Computed values

AsBaTl (11-20) (#156), film 9.2 angstroms in thickness / optB88-vdW / CBM depth below vacuum: 2.98 eV
Cr12Pd3Rh (#202) / MS1 / volume per atom: 12.1 A^3/atom
Ta8CrMo11C8N12 (P3m1) / DFT-HSE06 / DOS within ~0.4 eV of E_F: 0.176 states/eV per atom
Pt9ZnIn2 (P4/mmm) / rVV10 / DOS within ~0.4 eV of E_F: 0.723 states/eV per atom
Cs2K3NaI6 (Cm) / MACE-MPA-0 (machine-learned potential) / volume per atom: 48.1 A^3/atom
Mo8TaW2 (110) (#12), film 8.3 angstroms in thickness / HSE12s / WF: 4.11 eV
rutile O2Ti (#136), point defect Li_Ti, on 1 of 16 sublattice sites / DFT-r2SCAN / lattice parameter along the a axis: 4.607 Å / lattice parameter c: 2.963 Å / mean dopant–neighbour distance over the 6 closest atoms: 2.086 Å / lattice volume change on a per-atom basis: 0.768 %
Cd2Cl6Mg (#12) / TASK / average electron effective mass: 0.66 m_0